DFT results

clean NiAl(110) slab, surface Al atom (bonded to 6 Ni and 4 Al, and to Co of the adsorbate; level with the adsorbate-free surface's top heavy atom) beside intact adsorbed Co(CO)3(NO), areal coverage of 1.08 per square nanometer
functional: r2SCAN+rVV10
shortest bond length Al-Ni: 2.42 Å
longest bond length Al-Ni: 2.58 Å
shortest bond length Al-Al: 2.88 Å
longest bond length Al-Al: 2.95 Å
bond length Al-Co (to the adsorbate): 2.56 Å